compound & symmetry & system & method & remark & result & experiment \\
\hline
tetragonal RhAl$_8$ intermetallic & I4/mmm & (110) slab, d$_{slab}$ = 11.9 Å & HSE06 & - & calculated VBM–CBM gap 0.00 eV & - \\
tetragonal ordered Sr$_{1.5}$Ca$_{0.5}$Zn & P4mm & (110) slab, d$_{slab}$ = 8.1 Å & LDA & - & work function 1.58 eV & - \\
Pd3AuBi6Sb2 & R-3 & Ag substituting for Au, 1 in 4 & PBEsol & - & energy of substitution 0.52 eV & - \\
cubic TlPdF$_3$ (thallium palladium fluoride) & Pm-3m & In atom occupying a Tl lattice site, sublattice concentration 1/8 & r²SCAN & - & electronic density of states near the Fermi level (within about 0.4 eV) 0.277 states/eV per atom & - \\
SrRuGe3 & I4mm & (100) surface, 11.1 Å film & MACE-MPA-0 (machine-learned potential) & - & surface formation energy 0.81 J/m2 & - \\
Sn2Ge4SeTe5 & Pm & neutral Te vacancy (site 3 of 5), 24-atom cell & HSE06 & - & calculated ε(lowest unoccupied) − ε(highest occupied) 0.196 eV & - \\
rhombohedral Ti$_4$WAl$_2$C$_3$ (titanium tungsten aluminum carbide) & R3m & neutral Al on the W site, cell size N$_{atoms}$ = 40 & PBEsol & - & electronic density of states near the Fermi level (within about 0.4 eV) 0.357 states/eV per atom & - \\
orthorhombic ordered W$_{0.5}$Mo$_{0.5}$Se$_{0.5}$Te$_{1.5}$ & Pmm2 & neutral vacant Te site (site 3 of 3), cell size N$_{atoms}$ = 24 & DD-RSH-CAM & - & calculated largest spacing between adjacent energy levels near the Fermi level 0.647 eV; calculated ε(lowest unoccupied) − ε(highest occupied) 0.647 eV & - \\
Cu2HgGeSSe3 & Cm & (010) surface, 16.1 Å film & HSE06 & - & ionization potential 5.98 eV & - \\
tetragonal HfZrCN & P4mm & neutral N on the C site (next to 4 Hf and 2 Zr), pure-element reservoirs, 48-atom supercell & PBEsol & - & E$_f$ -1.95 eV & - \\
monoclinic ordered Cd$_{0.8}$Hg$_{0.2}$S$_{0.8}$Se$_{0.2}$ & Cm & (010) slab, d$_{slab}$ = 6.2 Å & r2SCAN+rVV10 & - & electron affinity χ 4.13 eV & - \\
tetragonal YbFe$_4$Ge$_2$ (ytterbium iron germanide) & P4$_2$/mnm & (100) slab, d$_{slab}$ = 3.5 Å & HSE06 & doubtful: it includes the strain energy of another functional's geometry & surface formation energy 1.38 J/m2 & - \\
rutile ruthenia & - & (110) slab, d$_{slab}$ = 12.6 Å & HSE06 & - & work function 5.97 eV & RuO2 (P42/mnm): work function = 5.1 eV \\
MnCr2GeSe6 & R3 & neutral Cr vacancy (site 1 of 2), 30-atom cell & r2SCAN+rVV10 & - & electronic density of states near the Fermi level (within about 0.4 eV) 0.351 states/eV per atom; spin polarisation near the Fermi level 34.84 %; net spin magnetisation per cell 24.58 Bohr magnetons; maximum local spin moment 4.055 Bohr magnetons & - \\
cubic PtCu$_3$ intermetallic & Pm-3m & Si atom occupying a Pt lattice site, sublattice concentration 1/8 & HSE06 & - & electronic density of states near the Fermi level (within about 0.4 eV) 0.193 states/eV per atom & - \\
V4Mo & R-3m & (0001) surface, 17.4 Å film & r2SCAN-L & - & work function 3.82 eV & - \\
PbCdSnSe3 & C2 & - & HSE06 & - & length of lattice vector a 4.193 Å; cell parameter along the b axis 6.046 Å; c-axis lattice parameter 12.61 Å; volumetric mass density 7.013 g/cm^3; average nearest-neighbor distance 2.879 Å; average bond length from Cd to its 6 closest atoms 2.903 Å & - \\
trigonal KCdBiCl$_6$ (potassium cadmium bismuth chloride) & P312 & - & HSE06 & - & heat of formation -1.37 eV/atom & - \\
trigonal ordered InP$_{0.25}$As$_{0.25}$Sb$_{0.5}$ & P3m1 & (11-20) slab, d$_{slab}$ = 11.0 Å & MACE-MPA-0 (machine-learned potential) & - & surface formation energy 0.35 J/m2 & - \\
tetragonal RuRh$_4$Al$_5$ intermetallic & P4/mmm & - & r²SCAN & - & electronic density of states near the Fermi level (within about 0.4 eV) 0.248 states/eV per atom & - \\
orthorhombic NbPdSi (niobium palladium silicide) & Pnma & (010) slab, d$_{slab}$ = 3.7 Å & HSE06 & - & electronic density of states near the Fermi level (within about 0.2 eV) 0.452 states/eV per atom & - \\
rhombohedral Sc$_4$Ag$_2$CuAl intermetallic & R-3m & (11-20) slab, d$_{slab}$ = 11.8 Å & HSE06 & - & calculated VBM–CBM gap 0.00 eV & - \\
hexagonal Mg$_4$Pt$_2$GaSi (magnesium platinum gallium silicide) & P-6m2 & (11-20) slab, d$_{slab}$ = 10.8 Å & HSE06 & - & work function 4.30 eV & - \\
BaAg2TiF8 & P2/m & neutral F vacancy (1-fold site), 36-atom cell, from the pure elements & WC & doubtful: it includes the strain energy of another functional's geometry & E$_f$ 4.43 eV & - \\